Simulation summary

Ag3PSe4 in I-42m by r2SCAN+rVV10 → band-gap shift per unit pressure 36.4 meV/GPa, calculated hydrostatic deformation potential of the gap (dE_g/dlnV) -2.02 eV, calculated aV (lowest direct gap) -1.58 eV, bulk modulus B 55.4 GPa
Ca4V2O9 in P-3c1 by r²SCAN → band-gap shift per unit pressure 20.0 meV/GPa, calculated hydrostatic deformation potential of the gap (dE_g/dlnV) -2.49 eV, calculated aV (lowest direct gap) -2.52 eV, bulk modulus B 125 GPa
CaCr2O6 in C2/m by r2SCAN+U → band-gap shift per unit pressure 5.4 meV/GPa, calculated hydrostatic deformation potential of the gap (dE_g/dlnV) -0.16 eV, calculated aV (lowest direct gap) -0.52 eV, slope of ln(magnetic moment) vs. ln(volume) 0.10, bulk modulus B 29.1 GPa
C4H6NiO6 in P21/c by r2SCAN+U+rVV10 → band-gap shift per unit pressure -55.6 meV/GPa, calculated hydrostatic deformation potential of the gap (dE_g/dlnV) 0.66 eV, calculated aV (lowest direct gap) 0.43 eV, slope of ln(magnetic moment) vs. ln(volume) 0.02, bulk modulus B 11.9 GPa
C3H10CdNO7P in Cc by r2SCAN+rVV10 → band-gap shift per unit pressure 71.9 meV/GPa, calculated hydrostatic deformation potential of the gap (dE_g/dlnV) -2.57 eV, calculated aV (lowest direct gap) -2.93 eV, bulk modulus B 35.7 GPa
rock-salt InN in Fm-3m by r²SCAN → band-gap shift per unit pressure 39.9 meV/GPa, calculated hydrostatic deformation potential of the gap (dE_g/dlnV) -7.42 eV, calculated aV (lowest direct gap) -9.88 eV, bulk modulus B 186 GPa [experiment: bulk modulus = 163 GPa (rock-salt, high-pressure phase, zero-pressure value, energy-dispersive XRD); InN (wurtzite, P63mc): pressure slope of the gap = 27 meV/GPa]
AgSeO4 in P-1 by r²SCAN → band-gap shift per unit pressure 0.3 meV/GPa, calculated hydrostatic deformation potential of the gap (dE_g/dlnV) -0.01 eV, calculated aV (lowest direct gap) -0.12 eV, slope of ln(magnetic moment) vs. ln(volume) -0.04, bulk modulus B 22.7 GPa
delta-ammonium bromide by r2SCAN+rVV10 → band-gap shift per unit pressure 193 meV/GPa, calculated hydrostatic deformation potential of the gap (dE_g/dlnV) -4.67 eV, calculated aV (lowest direct gap) -4.26 eV, bulk modulus B 24.2 GPa [experiment: NH4Br (solid, Pm-3m): bulk modulus = 16.6 GPa]
C10H8Cl2CuN2 in P-1 by r2SCAN+rVV10 → band-gap shift per unit pressure -17.0 meV/GPa, calculated hydrostatic deformation potential of the gap (dE_g/dlnV) 0.25 eV, calculated aV (lowest direct gap) 0.44 eV, slope of ln(magnetic moment) vs. ln(volume) 0.02, bulk modulus B 14.5 GPa
silver(I) tellurate (Ag2TeO4) in C2/c by r²SCAN → band-gap shift per unit pressure 2.3 meV/GPa, calculated hydrostatic deformation potential of the gap (dE_g/dlnV) -0.20 eV, calculated aV (lowest direct gap) -0.20 eV, bulk modulus B 87.3 GPa
C10H18O6 in P21/c by r2SCAN+rVV10 → band-gap shift per unit pressure 106 meV/GPa, calculated hydrostatic deformation potential of the gap (dE_g/dlnV) -1.72 eV, calculated aV (lowest direct gap) -1.16 eV, bulk modulus B 16.2 GPa
Zr(C2O4)(OH)2 in C2/c by r²SCAN → band-gap shift per unit pressure 13.1 meV/GPa, calculated hydrostatic deformation potential of the gap (dE_g/dlnV) -0.63 eV, calculated aV (lowest direct gap) -0.44 eV, bulk modulus B 48.2 GPa
ilmenite-type magnesium metastannate in R-3 by r²SCAN → band-gap shift per unit pressure 38.8 meV/GPa, calculated hydrostatic deformation potential of the gap (dE_g/dlnV) -6.14 eV, calculated aV (lowest direct gap) -5.59 eV, bulk modulus B 158 GPa
Mg2CrWO6 in P1 by r2SCAN+U → band-gap shift per unit pressure 1.8 meV/GPa, calculated hydrostatic deformation potential of the gap (dE_g/dlnV) -0.35 eV, calculated aV (lowest direct gap) -0.37 eV, slope of ln(magnetic moment) vs. ln(volume) 0.23, bulk modulus B 195 GPa
Sr3Al2As4 in Pnnm by r2SCAN+rVV10 → band-gap shift per unit pressure -12.2 meV/GPa, calculated hydrostatic deformation potential of the gap (dE_g/dlnV) 0.54 eV, calculated aV (lowest direct gap) 0.54 eV, bulk modulus B 44.3 GPa
NbSr2O3N in Cmcm by r²SCAN → band-gap shift per unit pressure -3.4 meV/GPa, calculated hydrostatic deformation potential of the gap (dE_g/dlnV) 0.45 eV, calculated aV (lowest direct gap) 0.47 eV, bulk modulus B 133 GPa